* N on O's site near the interface of amorphous Al2O3 on β-Ga2O3(-201), 5.9 Å on the β-Ga2O3 side of interface 1: r2SCAN meta-GGA (remark: one site in one model; shallow levels aren't counted) stable charge with the Fermi level at the VBM of β-Ga2O3 0.00 e, most stable charge state q with Fermi level at the conduction-band minimum of β-Ga2O3 -1 e